DFT results

With HSE06 hybrid DFT, we obtain for intermetallic Y₂AuZn (P4/mmm, tetragonal) (remark: without LO-TO splitting) a highest Γ-point phonon frequency of 168 1/cm.
With r2SCAN meta-GGA, we obtain for Pb₄SnSe₂Te₃ (R3m, rhombohedral) (-4.5% biaxial strain in (0001), no Poisson relaxation) (remark: without LO-TO splitting) a highest Γ-point phonon frequency of 158 1/cm.